gallium-doped zinc blende ZnO, 8.33% of cation sites, with vacancy compensation on 4.17% of cation sites, fully relaxed, single Zn42Ga4O48 SQS | HSE06 on r2SCAN+rVV10 geometries (remark: not checked against measurements) | VBM relative to wurtzite, aligned at the anions 0.02 eV | ΔCBM vs. wurtzite, anion alignment -0.11 eV
Ge-H bond oxidation by aqueous ClO⁻ (SiGe cluster model GeH2(SiH3)-H), single-step oxidation in 1 M etchant, 3 extra water molecules treated explicitly | ωB97M-V/C-PCM//B3LYP-D4 (remark: this method missed its lab check; the change with temperature is unreliable; B3LYP-D4 and ωB97M-V disagree, so the saddle may be misplaced; only the oxidant's O transfer was searched, and its Cl transfer may be much faster; ωB97M-V's barriers for Ge and SiGe are far above those from measured etch rates) | decadic logarithm of the Eyring–Polanyi rate per bond in s⁻¹ at 80 °C with etchant at 1 mol dm⁻³ -8.4
amorphous In-Ga-Zn oxide (In:Ga:Zn = 5:1:6), O atom (neighbours In at 2.11 Å (which has 5 O), In at 2.16 Å (5 O), In at 2.19 Å (6 O), Zn at 2.19 Å (5 O)), defect-free, quenched sample 5, 1 eV broadening, energy scale calibrated to ZnO's measured peak | r2SCAN with half a core hole (remark: such values missed their lab check; a learned potential made the glass) | O K-edge XANES onset energy at σ = 0.25 Mb 531.68 eV | normalized first moment of the O K-edge XAS spectrum over 528–548 eV 538.32 eV | oxygen K-edge absorption peak energy (1st of 2 peaks) 533.8 eV | position of the 2nd of 2 oxygen K-edge absorption peaks 537.7 eV
amorphous GeO2 network, one NH3 molecule | transition-state theory on PBE0-D3(BJ) on r2SCAN+rVV10 geometries (remark: not checked against measurements; a learned potential made the glass; may hold only below about 10^-8 Pa; uncertain by an order of magnitude or more; a real film may be far more permeable; in some cells a lower path may be missing, or one of the path's saddles is unconfirmed, so the barrier may be too low) | base-10 logarithm of the dilute-gas permeability P in mol/(m s Pa) at 25 °C, median across 5 cells -21.7
α-cristobalite SiO2(101) with 2.4 OSiMe3 and 2.4 OH per nm², band of the O-H stretch of OH bonded to Si (one mode per cell) at the reacting site before the step O-H* + SiMe3(NMe2) → O-SiMe3* + HNMe2, 1.6 nm² cell | rev-vdW-DF2 (remark: not checked against measurements; one of several forms of this termination) | IR band intensity per simulation cell (electric field along the surface normal) 3.7 km/mol
bare Ge(100) in the p(2×2) buckled-dimer reconstruction, Ti atom (in C6H18N3Ti; bonded to 3 N, and to Ge of the surface) of the adsorbed product of the step Ti(NMe2)4 → Ti(NMe2)3* + NMe2*, θ = 0.78 nm⁻² | r2SCAN on r2SCAN+rVV10 geometries (remark: the product may have lower forms; less sure, as electrons probably drifted into a level that the hole pulls down) | Bader atomic charge q(Ti) in the core-hole final state, hole charge counted 1.46 e | Bader electron gain ΔN of the adsorbate in response to core ionization (overestimates the transferred charge) 0.70
4H-SiC [P63mc], Mg on Si's site next to O on C's site, 4H polytype, charge -1, spin 1/2, on the hexagonal site of C and the quasi-cubic site of Si, about Cs symmetry, nucleus: Si with 3 C at 1.84 Å, with the most spin | DD-PBE0 on HSE06 geometries | ∫(ρ↑ − ρ↓) dV over the atom's Voronoi cell 0.339 electrons
In-Ga-Zn oxide (amorphous, 3:1:1 metal atomic ratio), O atom (bonded to 3 In and 1 Ga; 3.48 Å from the defect) at interstitial H (charge -1; as a hydroxyl; nearest metals Ga at 2.4 Å, Zn at 2.5 Å, In at 2.6 Å, In at 2.8 Å and In at 2.9 Å) | HSE06 on r2SCAN geometries (remark: such values missed their lab check; a learned potential made the glass; it may ionize in a larger cell; metals trap two of the electrons, and in HSE06 such forms are almost never as stable as charge +1; includes a lasting rearrangement of the glass; the sign means little, as η is near 1) | ¹⁷O C_Q -1.70 MHz
hydroxylated hexagonal La2O3(0001) with a surface OH concentration of 10.0 × 10¹⁴ cm⁻², C atom (in C8H24N4Ta; bonded to 3 H and N; one of 8 alike) of the adsorbed product of the step O-H* + Ta(NMe2)5 → O-Ta(NMe2)4* + HNMe2, θ = 0.83 nm⁻² | HSE06 ΔSCF on r2SCAN+rVV10 geometries (remark: its lab check passed, but had no case like this; one of several forms of this termination; the surface is metastable, as it has a lower form; the product may have lower forms; a little less sure, as it converged slowly) | C 1s core ionization energy (relative to the vacuum level of the surface with no adsorbate, calibrated using one experimental peak) 289.36 eV
ferroelectric o-phase (Pca21) Hf0.5Zr0.5O2 (001) layer between two grounded Ta-terminated TaN (111) contacts, 8 cation planes thick, ordered alloy, rock-salt TaN strained to fit the film, abrupt single-domain model, polarization counted from cubic fluorite, with 1/2 F added for each outermost cation at its top interface | r2SCAN+rVV10 (remark: not checked against measurements; an electrode reconstructed) | Δ[(φ_n,top + φ_n,bottom)/2] between polarization states (up − down) -0.67 eV | energy asymmetry between the polar states, E(P_up) − E(P_down) -0.05 J m-2 | top-electrode voltage that equalises the energies of the two polarisation states (to first order) 0.05 V
amorphous Al2O3 on (-201) β-Ga2O3, O atom (bonded to 2 Al at 1.80 to 1.83 Å and 1 Ga at 1.95 Å; 2.6 Å from the defect's centre; 1.2 Å into the amorphous Al2O3 from the interface) at an O vacancy (charge 0; 0.8 Å into the β-Ga2O3 from the interface) in a stack | HSE06 ΔSCF (remark: atoms' shifts narrowly missed their lab check; one small model of the interface; the glass has partly ordered) | O 1s core-level shift relative to the same atom in the defect-free structure 0.30 eV
cadmium telluride, Sn_{Cd}, ground-state configuration in each charge state | DD-r2SCAN (remark: not checked against measurements) | principal value of the isotropic elastic dipole tensor, P, for q = +1 and E_F = E_VBM (positive = expansive) 4.3 eV
sapphire (alumina), Si_{Al}–Ga_{Al} pair, ground-state configuration in each charge state | DD-r2SCAN (remark: not checked against measurements) | lowest principal value of the force dipole tensor at defect charge q = -1, Fermi level at the top of the valence band (positive when it dilates the crystal) 8.0 eV | middle of the three eigenvalues of the elastic dipole P, charge state q = -1, Fermi level pinned at the VBM, P > 0 for expansion 25.4 eV | elastic dipole tensor, max. principal value (q = -1, E_F at VBM, > 0 for expansion) 25.4 eV
regular O atom (as a self-trapping site) near the interface of amorphous HfO2 on amorphous In3GaZn2O8, layer: amorphous In3GaZn2O8, distance from interface 1: 1.3 Å, bonded atoms: 1 Hf + 2 In | HSE06 hybrid DFT (remark: one site in one model) | total spin magnetic moment (q = +1) 1 Bohr magnetons | largest Hirshfeld atomic magnetic moment, on O, in charge state +1 0.56 Bohr magnetons
bilayer of PtSSe (Se-Pt-S from the bottom) on H-MoTe2 in AbA BaC stacking, stacking written from the bottom layer up, anion sites capitalized, lattice mismatch fully accommodated by strain | HSE06 on r2SCAN+rVV10 geometries (remark: not checked against measurements) | vacuum-aligned VBM at K (upper-side vacuum) -6.108 eV | fraction of the VBM state localized on layer 1 from the bottom 100 % | fraction of the VBM state localized on layer 2 from the bottom 0.00 % | conduction band minimum at 0.73 of the way along Γ–K relative to the top vacuum level -4.738 eV | CBM weight on layer 1 from the bottom 13 % | CBM weight on layer 2 from the bottom 87 %
Si(100)-(2×1), with one Br on each dimer atom, O atom (in Cl2MoO2; bonded to Mo, and to Si of the surface) of reacted MoO2Cl2 (turned into BrCl2MoO2 (with Br from the slab, on Si)), coverage 0.85 per nm² | r2SCAN ΔSCF on r2SCAN+rVV10 geometries (remark: its lab check passed, but had no case like this; other products may be lower; less sure, as electrons probably drifted into a level that the hole pulls down) | O 1s core ionization energy (relative to the vacuum level of the surface with no adsorbate, calibrated using one experimental peak) 536.28 eV
Ge–Si bond oxidation by aqueous H2O2/HF in the Ge(OH)3-SiH3 cluster model of SiGe, extra explicit H2O: 3, etchant: 1 M and preassociated, oxidation: multistep | ωB97M-V/C-PCM//B3LYP-D4 (remark: this method missed its lab check) | ΔG(separated reactants → reactant complex) at 25 °C 9.6 kJ/mol | Gibbs free energy of the first transition state (Si-F bond formation and 2 H transfers) relative to the separated reactants at 25 °C 56.5 kJ/mol | Gibbs free energy of the first intermediate (bond intact) relative to the separated reactants at 25 °C 13.5 kJ/mol | free energy of INT2 (bond broken, no replacement group bound) with respect to the isolated reactants at 25 °C -1.3 kJ/mol | Gibbs energy of the third intermediate relative to the separated reactants, with the bond broken and nothing in its place, 25 °C -40.7 kJ/mol | Gibbs energy of the fourth transition state relative to the separated reactants (Ge-O forms, O-O breaks and 2 H transfers, 25 °C) 48.3 kJ/mol
tetragonal strontium titanate, Re_{Ti}, charge +2, spin 1/2, about C1 symmetry, nucleus: O with 1 Re at 1.96 Å, 1 Ti at 1.99 Å and 2 Sr at 2.73 to 2.80 Å, 1.96 Å from the atom with the most spin | r2SCAN on HSE06 geometries (remark: some of the distortion may be the host's own) | electric quadrupole interaction constant eQV_zz/h of O-17 -2.75 MHz | ∫(ρ↑ − ρ↓) dV over the atom's Voronoi cell 0.058 electrons
reaction CH2C(CH2)NC* → CH2CCH2* + CN* on Ni-terminated δ-Ni2Si(100) (axes b < a < c) precovered with 7.6 Si per nm², 1.05 nm² surface supercell | rev-vdW-DF2 (remark: the barrier may be too high, as the path starts above the reactants' lowest state) | transition-state N–C bond length for the bond being broken 1.98 Å | TS imaginary mode frequency with a frozen slab (absolute value) 358 cm⁻¹ | net charge on the adsorbate at the saddle point (Bader partitioning) -1.90 e | ZPE difference between transition state and initial state -0.10 eV
R3m phase of InGaZnO4 with antimony impurities occupying 4% of the zinc lattice sites (4.9×10²⁰ per cm³), non-SOC calculation, crystal with distinct Ga and Zn layers, ordered array of charge-neutral dopants, local symmetry C_s, undoped lattice constants from r2SCAN | r2SCAN meta-GGA (remark: the same calculation in HSE06 missed its lab check) | Fermi level position with respect to the valence band edge (E_F − E_v) 2.634 eV | absorption-edge blueshift 0.892 eV | optical effective mass of the conduction electrons 0.399 m₀ | bare plasma frequency ω_p 1.30 eV
SiH3Cl* dissociating to SiH2Cl* + H* on Co/Si-terminated CoSi(100) at 3.2 Me-amd/nm², 1.56 nm² cell, Me-amd: N,N'-dimethylacetamidinate | rev-vdW-DF2 (remark: the layer has a lower arrangement that the search missed; the surface itself rearranges; the layer rearranges into a higher form than its reference, and a lower one may exist) | transition-state Si–H bond length for the bond being broken 2.58 Å | TS imaginary mode frequency with a frozen slab (absolute value) 445 cm⁻¹ | net charge on the adsorbate at the saddle point (Bader partitioning) -0.42 e | ZPE difference between transition state and initial state -0.07 eV
the reaction CH2C(O)CHCCH* → CH2CCHCCH* + O* on Al/Ir-terminated IrAl(110) precovered with 11.7 Al per nm², 1.02 nm² cell | harmonic transition-state theory on r2SCAN+rVV10//rev-vdW-DF2 (remark: the same calculation in rev-vdW-DF2 missed its lab check on clean surfaces' barriers; the surface itself rearranges) | log10(k_f/s⁻¹) at 200 °C -1.0 | log10(k_f/s⁻¹) at 300 °C 1.7 | log10(k_f/s⁻¹) at 400 °C 3.6
orthorhombic nickel monosilicide [Pnma], vacancy-assisted Ir migration, Ni sublattice, paired with V_Ni, lattice parameters b < a < c | PBEsol on r2SCAN geometries (remark: not checked against measurements) | solute–vacancy binding energy (positive = attractive) 0.11 eV
bare AlN(10-10), ordered monolayer of the alcohol C12H26O (R-OH → RO* + H*, R = dodecyl, H* on a surface anion), 2.59 molecules per nm², 2 per cell | rev-vdW-DF2 | tail gauche bond count 0 per cell | average number of bonds formed with the substrate 1 per molecule | mean bonding distance between oxygen in the molecule and aluminum in the surface 1.73 Å